First-principles data

* Ag2MgSr (space group P63/mmc): r2SCAN ρλ along the worst axis 21.7 ×10⁻¹⁶ Ω m²
* Ca6Rh2Ag (space group Immm): r2SCAN ρλ along the worst axis 35.5 ×10⁻¹⁶ Ω m², transport spin polarization 12 %
* Ga4Mg6Ba (space group P-6m2): r2SCAN ρλ along the worst axis 29.1 ×10⁻¹⁶ Ω m²
* Hf4C3S (space group P63/mmc): r2SCAN ρλ along the worst axis 33.4 ×10⁻¹⁶ Ω m²
* InCa3 (space group P63/mmc): r2SCAN ρλ along the worst axis 70.3 ×10⁻¹⁶ Ω m², transport spin polarization 11 %
* Rh3TiLa2Ge4 (space group P-4m2): r2SCAN ρλ along the worst axis 36.0 ×10⁻¹⁶ Ω m²
* Sn5Pt3Ca2 (space group Cmc21): r2SCAN ρλ along the worst axis 83.4 ×10⁻¹⁶ Ω m²
* RuV11 (space group Immm): r2SCAN ρλ along the worst axis 7.18 ×10⁻¹⁶ Ω m²
* Zr2Sc (space group P6/mmm): r2SCAN ρλ along the worst axis 13.7 ×10⁻¹⁶ Ω m²
* Ti4Ni3Cu (space group P2): r2SCAN ρλ along the worst axis 22.7 ×10⁻¹⁶ Ω m², transport spin polarization -11 %
* ZnHf2Ge2 (space group C2/m): r2SCAN ρλ along the worst axis 57.5 ×10⁻¹⁶ Ω m²
* Ga4Ag5 (space group I4/mmm): r2SCAN ρλ along the worst axis 10.8 ×10⁻¹⁶ Ω m²
* HgTlNa2Cl6 (space group R3): r2SCAN+rVV10 ρλ along the worst axis 114 ×10⁻¹⁶ Ω m²
* Nb4Mo11B20 (space group Immm): r2SCAN ρλ along the worst axis 16.4 ×10⁻¹⁶ Ω m²
* AlIn2Mg (space group P4mm): r2SCAN ρλ along the worst axis 11.0 ×10⁻¹⁶ Ω m²
* Ga2Mn2YC (space group P4/mmm): r2SCAN ρλ along the worst axis 26.0 ×10⁻¹⁶ Ω m²
* TaTiB3 (space group Cmcm): r2SCAN ρλ along the worst axis 25.2 ×10⁻¹⁶ Ω m²
* Ru2Ca2GeSi (space group P4mm): r2SCAN ρλ along the worst axis 89.8 ×10⁻¹⁶ Ω m²
* Ba2In2Bi2P (space group C2/m): r2SCAN+rVV10 ρλ along the worst axis 341 ×10⁻¹⁶ Ω m²
* La3AuGa2 (space group P4/mmm): r2SCAN ρλ along the worst axis 18.5 ×10⁻¹⁶ Ω m²
* Ni3Cr4Zr2C3 (space group C2/c): r2SCAN ρλ along the worst axis 58.2 ×10⁻¹⁶ Ω m²
* YMo2SiC (space group Cmcm): r2SCAN ρλ along the worst axis 48.3 ×10⁻¹⁶ Ω m²
* Sn3Zn4Sr2Ge (space group P-4m2): r2SCAN ρλ along the worst axis 109 ×10⁻¹⁶ Ω m²
* RhRuSr2Si2 (space group P-4m2): r2SCAN ρλ along the worst axis 28.1 ×10⁻¹⁶ Ω m², transport spin polarization 51 %